Relaxed structures from a DFT study of interstitial N at the Lomer edge dislocation in C (Fd-3m)

They can include metastable forms and reference structures, such as a clean host or a free molecule. Learned potentials proposed many of the starting structures, and made any amorphous part.

The defect in the dipole's cell (C560N, charge +1), relaxed in r2SCAN:
561
Lattice="12.608 -12.6352 -1.2587 12.6073 12.6352 1.2585 0 0 10.0687" pbc="T T T"
C 12.619 -11.261 -0.011
C 13.992 -10.369 -0.004
C 11.486 -10.319 -0.012
C 15.446 -7.683 0.006
C 7.978 -7.571 -0.005
C 10.437 -7.622 -0.004
C 12.915 -7.65 0.001
C 14.188 -6.762 0.004
C 16.743 -6.787 0.01
C 6.722 -6.738 -0.003
C 9.221 -6.738 -0.003
C 11.686 -6.749 -0.001
C 5.478 -4.232 -0.003
C 7.958 -4.23 -0.002
C 10.392 -4.129 -0.001
C 12.855 -4.066 0.003
C 15.395 -4.034 0.009
C 17.988 -3.994 0.023
C 20.617 -3.988 0.012
C 6.717 -3.433 -0.002
C 4.306 -3.304 -0.003
C 9.128 -3.302 -0.001
C 11.549 -3.187 0.001
C 14.05 -3.146 0.005
C 16.626 -3.096 0.013
C 21.984 -3.105 -0.001
C 19.286 -3.035 0.032
C 5.921 -0.847 -0.001
C 7.518 -0.847 -0.001
C 0.984 -0.465 -0.008
C 3.498 -0.542 -0.004
C 9.943 -0.544 0.001
C 12.455 -0.47 0.003
C 14.988 -0.424 0.006
C 23.655 -0.425 -0.018
C 17.596 -0.318 0.009
C 21.009 -0.34 -0.031
C 12.481 -12.15 1.247
C 11.576 -9.424 1.246
C 22.066 -2.188 1.249
C 23.522 -1.305 1.246
C 20.882 -1.193 1.249
C 22.754 1.446 1.236
C 21.684 2.44 1.247
C 14.074 -9.475 1.254
C 15.415 -8.597 1.258
C 10.406 -8.492 1.25
C 12.876 -8.549 1.251
C 6.721 -5.903 1.256
C 9.219 -5.891 1.256
C 11.682 -5.868 1.257
C 14.185 -5.855 1.261
C 16.742 -5.856 1.268
C 19.319 -5.852 1.268
C 5.467 -5.069 1.256
C 7.971 -5.066 1.256
C 10.429 -4.998 1.257
C 12.9 -4.961 1.259
C 15.434 -4.944 1.265
C 18.016 -4.915 1.274
C 6.718 -2.625 1.257
C 4.374 -2.438 1.255
C 9.063 -2.437 1.258
C 11.46 -2.294 1.26
C 13.967 -2.251 1.263
C 16.566 -2.188 1.268
C 19.299 -2.087 1.279
C 5.634 -1.674 1.257
C 7.804 -1.674 1.257
C 3.315 -1.431 1.254
C 10.124 -1.431 1.259
C 12.596 -1.357 1.261
C 15.129 -1.309 1.264
C 17.763 -1.196 1.27
C 5.172 1.191 1.258
C 8.274 1.19 1.259
C 2.542 1.318 1.255
C 10.907 1.312 1.26
C 13.442 1.362 1.261
C 15.92 1.431 1.263
C 18.247 1.667 1.26
C 20.424 1.67 1.253
C 6.722 2.074 1.26
C 3.981 2.188 1.258
C 9.466 2.186 1.26
C 12.069 2.256 1.26
C 14.582 2.298 1.261
C 16.986 2.433 1.26
C 19.335 2.618 1.256
C 5.423 4.903 1.264
C 8.012 4.904 1.262
C 10.602 4.948 1.26
C 13.141 4.968 1.258
C 15.616 5 1.258
C 18.078 5.061 1.256
C 6.714 5.843 1.266
C 9.292 5.853 1.261
C 11.858 5.864 1.257
C 14.364 5.875 1.257
C 16.829 5.89 1.256
C 15.648 8.504 1.254
C 10.625 8.598 1.254
C 13.178 8.567 1.252
C 14.487 9.448 1.253
C 11.975 9.488 1.252
C 12.629 -11.255 2.506
C 13.995 -10.368 2.51
C 11.498 -10.307 2.496
C 15.447 -7.682 2.515
C 7.979 -7.571 2.514
C 10.438 -7.622 2.51
C 12.916 -7.65 2.509
C 14.189 -6.761 2.514
C 16.745 -6.783 2.52
C 6.723 -6.738 2.516
C 9.222 -6.737 2.513
C 11.686 -6.749 2.513
C 5.479 -4.232 2.515
C 7.959 -4.231 2.515
C 10.392 -4.129 2.516
C 12.856 -4.066 2.518
C 15.398 -4.033 2.522
C 17.996 -3.978 2.531
C 20.629 -3.966 2.53
C 6.718 -3.433 2.515
C 4.308 -3.305 2.514
C 9.129 -3.302 2.516
C 11.549 -3.187 2.517
C 14.051 -3.146 2.52
C 16.63 -3.092 2.526
C 22.009 -3.085 2.513
C 19.31 -2.997 2.544
C 5.922 -0.848 2.515
C 7.519 -0.848 2.516
C 0.991 -0.465 2.509
C 3.5 -0.543 2.513
C 9.944 -0.544 2.518
C 12.456 -0.471 2.519
C 14.991 -0.425 2.521
C 23.678 -0.414 2.501
C 17.602 -0.319 2.526
C 21.076 -0.302 2.5
C 5.002 0.313 2.515
C 8.442 0.312 2.517
C 2.4 0.431 2.512
C 11.047 0.428 2.518
C 13.582 0.475 2.52
C 16.099 0.543 2.522
C 22.587 0.567 2.493
C 18.537 0.837 2.52
C 20.145 0.848 2.515
C 6.721 2.999 2.519
C 4.045 3.093 2.517
C 9.4 3.09 2.519
C 11.985 3.15 2.518
C 14.493 3.189 2.519
C 16.921 3.297 2.519
C 21.752 3.312 2.507
C 19.334 3.427 2.515
C 5.409 3.971 2.52
C 8.032 3.971 2.52
C 10.636 4.035 2.518
C 13.184 4.071 2.517
C 15.654 4.128 2.518
C 18.092 4.225 2.516
C 20.574 4.23 2.512
C 16.828 6.739 2.515
C 9.291 6.781 2.522
C 11.858 6.772 2.515
C 14.363 6.759 2.514
C 15.614 7.632 2.514
C 8.003 7.725 2.528
C 10.599 7.688 2.516
C 13.14 7.669 2.513
C 14.583 10.341 2.511
C 12.071 10.384 2.508
C 13.449 11.281 2.509
C 22.789 1.475 3.747
C 12.5 -12.144 3.768
C 14.086 -9.46 3.763
C 11.592 -9.403 3.754
C 15.422 -8.589 3.771
C 10.411 -8.486 3.769
C 12.886 -8.535 3.763
C 6.721 -5.902 3.774
C 9.22 -5.891 3.773
C 11.682 -5.868 3.772
C 14.183 -5.857 3.774
C 16.738 -5.858 3.777
C 19.316 -5.849 3.782
C 5.467 -5.068 3.774
C 7.971 -5.066 3.774
C 10.429 -4.998 3.774
C 12.899 -4.961 3.775
C 15.429 -4.947 3.777
C 18.008 -4.918 3.782
C 6.719 -2.625 3.774
C 4.377 -2.438 3.773
C 9.063 -2.437 3.775
C 11.458 -2.294 3.776
C 13.963 -2.252 3.778
C 16.555 -2.19 3.783
C 22.099 -2.176 3.765
C 19.269 -2.077 3.815
C 5.635 -1.675 3.774
C 7.804 -1.675 3.774
C 3.319 -1.431 3.772
C 10.123 -1.431 3.776
C 12.594 -1.357 3.777
C 15.125 -1.31 3.779
C 23.55 -1.297 3.762
C 17.757 -1.202 3.788
C 20.974 -1.141 3.772
C 5.174 1.192 3.774
C 8.274 1.19 3.776
C 2.546 1.319 3.771
C 10.907 1.312 3.777
C 13.443 1.361 3.778
C 15.922 1.428 3.78
C 18.257 1.657 3.782
C 20.439 1.684 3.771
C 6.722 2.074 3.776
C 3.982 2.188 3.773
C 9.466 2.186 3.777
C 12.069 2.256 3.777
C 14.583 2.296 3.778
C 16.991 2.427 3.779
C 21.698 2.452 3.764
C 19.339 2.618 3.777
C 5.424 4.905 3.779
C 8.012 4.905 3.779
C 10.602 4.948 3.777
C 13.142 4.968 3.775
C 15.617 5 3.775
C 18.079 5.061 3.775
C 6.715 5.846 3.781
C 9.293 5.855 3.779
C 11.859 5.864 3.775
C 14.365 5.875 3.774
C 16.829 5.89 3.774
C 15.652 8.503 3.772
C 10.636 8.603 3.771
C 13.185 8.566 3.77
C 14.494 9.446 3.771
C 11.989 9.489 3.768
C 12.664 -11.217 5.013
C 11.539 -10.261 5.006
C 14.026 -10.338 5.02
C 15.448 -7.68 5.032
C 7.98 -7.57 5.032
C 10.441 -7.619 5.029
C 12.918 -7.646 5.028
C 14.19 -6.759 5.033
C 16.744 -6.783 5.036
C 6.723 -6.738 5.032
C 9.223 -6.736 5.031
C 11.687 -6.746 5.031
C 5.479 -4.232 5.032
C 7.958 -4.23 5.032
C 10.39 -4.129 5.033
C 12.851 -4.067 5.034
C 15.383 -4.039 5.035
C 17.969 -4 5.038
C 6.718 -3.433 5.033
C 4.308 -3.304 5.032
C 9.128 -3.303 5.033
C 11.546 -3.187 5.034
C 14.04 -3.147 5.036
C 16.598 -3.099 5.04
C 22.018 -3.086 5.022
C 5.923 -0.847 5.032
C 7.519 -0.848 5.033
C 1.003 -0.461 5.028
C 3.505 -0.541 5.031
C 9.943 -0.544 5.035
C 12.453 -0.471 5.036
C 14.982 -0.427 5.039
C 23.711 -0.401 5.018
C 17.587 -0.338 5.048
C 21.258 -0.192 4.98
C 5.005 0.314 5.032
C 8.442 0.312 5.034
C 2.408 0.434 5.029
C 11.046 0.427 5.035
C 13.58 0.474 5.036
C 16.097 0.538 5.04
C 22.644 0.605 4.989
C 18.551 0.814 5.04
C 20.192 0.857 5.028
C 6.722 2.999 5.035
C 4.05 3.097 5.031
C 9.4 3.09 5.035
C 11.985 3.15 5.035
C 14.494 3.189 5.035
C 16.922 3.297 5.034
C 21.761 3.308 5.031
C 19.341 3.425 5.035
C 5.41 3.973 5.035
C 8.032 3.971 5.036
C 10.637 4.035 5.035
C 13.184 4.071 5.034
C 15.655 4.128 5.034
C 18.095 4.223 5.035
C 20.579 4.228 5.033
C 16.828 6.739 5.033
C 9.291 6.785 5.039
C 11.86 6.772 5.032
C 14.365 6.759 5.032
C 15.615 7.632 5.032
C 8.001 7.737 5.044
C 10.603 7.689 5.031
C 13.143 7.668 5.03
C 14.59 10.341 5.029
C 12.088 10.387 5.025
C 13.459 11.282 5.026
C 20.613 -3.965 5.052
C 19.235 -3.031 5.057
C 21.205 -1.059 6.194
C 12.645 -11.997 6.284
C 14.088 -9.457 6.29
C 11.595 -9.399 6.286
C 15.424 -8.586 6.293
C 10.412 -8.484 6.289
C 12.888 -8.531 6.29
C 6.721 -5.902 6.291
C 9.22 -5.89 6.291
C 11.682 -5.867 6.292
C 14.181 -5.857 6.295
C 16.735 -5.862 6.298
C 19.312 -5.857 6.297
C 5.467 -5.068 6.291
C 7.971 -5.066 6.291
C 10.429 -4.998 6.292
C 12.898 -4.961 6.294
C 15.426 -4.947 6.298
C 18 -4.93 6.304
C 6.718 -2.624 6.292
C 4.375 -2.437 6.291
C 9.061 -2.437 6.292
C 11.452 -2.295 6.294
C 13.941 -2.252 6.297
C 16.47 -2.196 6.305
C 22.154 -2.187 6.265
C 5.635 -1.673 6.291
C 7.803 -1.675 6.292
C 3.316 -1.429 6.29
C 10.12 -1.432 6.293
C 12.586 -1.359 6.295
C 15.095 -1.319 6.299
C 17.635 -1.26 6.314
C 23.54 -1.324 6.27
C 5.179 1.194 6.291
C 8.274 1.189 6.293
C 2.559 1.329 6.285
C 10.907 1.311 6.294
C 13.443 1.361 6.295
C 15.923 1.428 6.296
C 22.845 1.492 6.265
C 18.257 1.662 6.289
C 20.449 1.656 6.297
C 6.724 2.076 6.293
C 3.991 2.196 6.29
C 9.466 2.186 6.294
C 12.069 2.255 6.294
C 14.583 2.296 6.294
C 16.991 2.429 6.289
C 21.712 2.44 6.3
C 19.35 2.611 6.293
C 5.423 4.905 6.294
C 8.012 4.904 6.295
C 10.602 4.947 6.293
C 13.142 4.968 6.292
C 15.617 5 6.291
C 18.079 5.061 6.292
C 6.713 5.844 6.296
C 9.292 5.854 6.294
C 11.859 5.864 6.291
C 14.365 5.875 6.291
C 16.829 5.89 6.291
C 15.652 8.504 6.291
C 10.637 8.599 6.284
C 13.187 8.566 6.289
C 14.494 9.449 6.289
C 11.994 9.491 6.285
C 18.995 -2.203 6.36
N 19.869 -1.156 6.438
C 7.979 -7.57 7.548
C 10.44 -7.62 7.549
C 6.722 -6.738 7.549
C 9.222 -6.737 7.549
C 5.478 -4.232 7.549
C 20.596 -3.987 7.545
C 6.717 -3.433 7.55
C 4.306 -3.304 7.549
C 21.988 -3.092 7.538
C 20.593 -0.554 7.493
C 0.96 -0.469 7.545
C 3.499 -0.542 7.549
C 23.473 -0.528 7.54
C 2.437 0.464 7.548
C 22.958 0.737 7.529
C 16.921 3.298 7.55
C 21.761 3.31 7.547
C 19.341 3.424 7.549
C 15.655 4.129 7.55
C 18.095 4.223 7.549
C 20.578 4.229 7.548
C 16.828 6.739 7.55
C 11.857 6.772 7.549
C 14.364 6.759 7.549
C 15.614 7.632 7.549
C 10.598 7.688 7.547
C 13.141 7.668 7.548
C 12.095 10.386 7.547
C 13.45 11.286 7.544
C 12.657 -11.221 7.557
C 11.531 -10.268 7.56
C 14.024 -10.338 7.557
C 15.447 -7.681 7.555
C 12.917 -7.646 7.553
C 14.189 -6.76 7.554
C 16.743 -6.786 7.558
C 11.687 -6.747 7.551
C 7.957 -4.23 7.55
C 10.389 -4.129 7.551
C 12.849 -4.067 7.555
C 15.379 -4.041 7.564
C 17.955 -4.027 7.588
C 9.127 -3.303 7.551
C 11.545 -3.187 7.553
C 14.038 -3.148 7.557
C 16.591 -3.106 7.569
C 19.199 -3.092 7.597
C 5.923 -0.847 7.55
C 7.519 -0.848 7.551
C 9.942 -0.544 7.552
C 12.452 -0.471 7.554
C 14.979 -0.426 7.558
C 17.575 -0.329 7.562
C 5.013 0.32 7.55
C 8.441 0.312 7.552
C 11.046 0.427 7.553
C 13.579 0.474 7.555
C 16.092 0.541 7.559
C 20.115 0.834 7.562
C 18.512 0.853 7.553
C 6.722 2.999 7.552
C 4.05 3.097 7.551
C 9.4 3.09 7.552
C 11.985 3.15 7.552
C 14.493 3.189 7.552
C 5.411 3.974 7.553
C 8.032 3.971 7.553
C 10.636 4.035 7.552
C 13.184 4.071 7.551
C 9.288 6.781 7.552
C 7.995 7.723 7.555
C 14.587 10.345 7.55
C 12.482 -12.147 8.796
C 14.084 -9.462 8.815
C 11.585 -9.409 8.813
C 15.421 -8.59 8.815
C 10.408 -8.49 8.806
C 12.883 -8.538 8.813
C 6.72 -5.902 8.807
C 9.219 -5.891 8.808
C 11.681 -5.868 8.81
C 14.181 -5.858 8.816
C 16.733 -5.867 8.826
C 19.312 -5.86 8.818
C 5.466 -5.068 8.808
C 7.971 -5.066 8.808
C 10.429 -4.998 8.81
C 12.898 -4.962 8.813
C 15.426 -4.95 8.82
C 17.996 -4.937 8.833
C 6.717 -2.624 8.809
C 4.371 -2.436 8.807
C 9.062 -2.437 8.81
C 11.457 -2.294 8.812
C 13.96 -2.252 8.816
C 16.549 -2.193 8.824
C 22.01 -2.219 8.803
C 5.632 -1.673 8.808
C 7.803 -1.675 8.809
C 3.31 -1.428 8.807
C 10.122 -1.431 8.811
C 12.593 -1.357 8.813
C 15.121 -1.31 8.818
C 20.751 -1.288 8.807
C 23.46 -1.327 8.808
C 17.744 -1.206 8.828
C 5.178 1.194 8.81
C 8.274 1.19 8.811
C 2.556 1.329 8.811
C 10.906 1.312 8.811
C 13.441 1.362 8.813
C 15.918 1.432 8.814
C 22.821 1.473 8.802
C 18.242 1.673 8.81
C 20.439 1.651 8.805
C 6.724 2.076 8.811
C 3.991 2.196 8.811
C 9.466 2.186 8.811
C 12.069 2.256 8.811
C 14.581 2.297 8.812
C 16.983 2.436 8.812
C 21.703 2.436 8.792
C 19.343 2.612 8.805
C 5.422 4.903 8.814
C 8.011 4.903 8.812
C 10.602 4.947 8.81
C 13.142 4.967 8.809
C 15.617 5 8.809
C 18.079 5.061 8.807
C 6.712 5.841 8.815
C 9.291 5.852 8.811
C 11.858 5.864 8.809
C 14.364 5.875 8.808
C 16.829 5.89 8.808
C 15.65 8.504 8.808
C 10.625 8.598 8.804
C 13.181 8.565 8.807
C 14.49 9.448 8.806
C 11.982 9.487 8.804
C 19.256 -2.145 8.855
C 22.582 0.558 10.038
C 5.003 0.314 10.067
C 8.441 0.312 10.069
C 2.401 0.434 10.064
C 11.047 0.428 10.07
C 13.58 0.475 10.072
C 16.095 0.544 10.074
C 18.526 0.842 10.067
C 20.128 0.839 10.065
C 6.722 2.999 10.071
C 4.049 3.096 10.071
C 9.399 3.09 10.07
C 11.984 3.15 10.07
C 14.492 3.19 10.07
C 16.918 3.301 10.069
C 21.756 3.304 10.059
C 19.337 3.425 10.064
C 5.41 3.972 10.072
C 8.032 3.971 10.071
C 10.636 4.035 10.07
C 13.183 4.071 10.069
C 15.653 4.13 10.069
C 18.093 4.224 10.066
C 20.576 4.227 10.062
C 16.827 6.738 10.066
C 9.287 6.779 10.069
C 11.856 6.772 10.066
C 14.363 6.758 10.066
C 15.613 7.632 10.066
C 7.996 7.722 10.073
C 10.595 7.687 10.065
C 13.139 7.667 10.065
C 14.573 10.344 10.061
C 12.047 10.381 10.057
C 13.429 11.286 10.063
